DFT results

[GFN1-xTB (tight binding)] SnSi7Ge8 (Pmm2), neutral Si-on-Ge antisite (site 3 of 6), 32-atom cell: theoretical width of the largest electronic gap close to EF = 0.288 eV, theoretical E_LUMO − E_HOMO = 0.288 eV
[DFT-HSE06] Mg3Y3PtCuAl (P3), neutral Pt interstitial, 27-atom cell, from the pure elements (remark: doubtful: it includes the strain energy of another functional's geometry): ΔEf = -1.26 eV
[DFT-PBEsol] Ni3Ru4 (001) surface (C2/m, monoclinic), 7.6-Å-thick slab: near-Fermi-level density of states (DOS, window half-width ≈ 0.2 eV) = 1.404 states/eV per atom
[DFT-PBEsol] AuCrSe4 (P2/m, monoclinic), Nb atom occupying a Cr lattice site, 1/4 substitution: substitution energy = -0.17 eV